Calculations on ordered BaCaZn₀.₅Cd₀.₅S₃ in Amm2, no. 38 with HSE06 (remark: doubtful: it includes the strain energy of another functional's geometry) yield a ΔE_mix vs. Cmcm BaCaZnS₃ and Cmcm BaCaCdS₃ of 1.476 meV atom⁻¹.